Q: What does DD-PBE0 on HSE06 geometries give for N on the O site (NO) in zircon-type ZrSiO4 (charge 0, spin 1/2, about Cs symmetry, nucleus: O with 1 Si at 1.63 Å and 2 Zr at 2.13 to 2.27 Å, 3.07 Å from the atom with the most spin, mean of 2 alike)?
A: The a_iso(¹⁷O) is -1.69 MHz, the ¹⁷O dipolar hyperfine coupling T (A∥ = a_iso + 2T) is -1.51 MHz, the nuclear quadrupole coupling constant of ¹⁷O is -2.70 MHz and the spin density integrated over the atom's Voronoi cell is 0.008 electrons.

Task: estimate the r2SCAN on HSE06 geometries result for Al on the Ti site (AlTi) in tetragonal SrTiO3 (charge +1, spin 1, about C1 symmetry, nucleus: O with 1 Al at 1.87 Å, 1 Ti at 2.04 Å and 4 Sr at 2.76 to 2.81 Å, 2.58 Å from the atom with the most spin) (remark: some of the distortion may be the host's own; in a test radical the isotropic part was over 25% off the all-electron value).
Answer: a_iso(¹⁷O) -19.6 MHz and ¹⁷O dipolar hyperfine coupling T (A∥ = a_iso + 2T) 10.6 MHz

Q: What does r2SCAN on HSE06 geometries give for Au on the Zn site (AuZn) in ZnO (charge +2, spin 1/2, about Cs symmetry, nucleus: O with 3 Zn at 1.95 to 2.06 Å and 1 Au at 2.01 Å, 3.48 Å from the atom with the most spin, mean of 2 alike) (remark: in a test radical the isotropic part was over 25% off the all-electron value)?
A: The a_iso(¹⁷O) is -6.75 MHz and the ¹⁷O dipolar hyperfine coupling T (A∥ = a_iso + 2T) is -8.78 MHz.

Task: estimate the HSE06 result for Fe on Hf's site in monoclinic HfO2 (space group P21/c) (charge +2, spin 3, about C1 symmetry, nucleus: O with 1 Fe at 1.85 Å and 2 Hf at 2.10 Å, 1.85 Å from the atom with the most spin) (remark: a lower, rearranged state exists).
Answer: a_iso(¹⁷O) -2.31 MHz, ¹⁷O dipolar hyperfine coupling T (A∥ = a_iso + 2T) 3.31 MHz, nuclear quadrupole coupling constant of ¹⁷O -5.61 MHz, asymmetry of the EFG tensor 0.15, spin density integrated over the atom's Voronoi cell -0.013 electrons and atomic s spin population ρs (PAW sphere) 0.001 electrons